DFT results

DFT (r2SCAN) gives a Zn atom (bonded to 4 O; 3.87 Å from the defect) at interstitial H (charge -1; as a hydroxyl; nearest metals Zn at 2.4 Å, In at 2.6 Å, In at 3.0 Å, Ga at 3.2 Å and Ga at 3.2 Å) in amorphous InGaZnO4 of low density (5.24 g/cm³) (remark: not checked against measurements; a learned potential made the glass; metals trap two of the electrons, and in HSE06 such forms are almost never as stable as charge +1; includes a lasting rearrangement of the glass; without the cell's charged background, about 0.2 eV higher per unit of positive charge; with the core hole its sign may differ) a Zn 1s binding energy shift in the initial-state approximation, relative to the Zn mean in the pristine film of -0.04 eV and an initial-state chemical shift of the Zn 1s XPS binding energy from the same atom's defect-free value of 0.12 eV.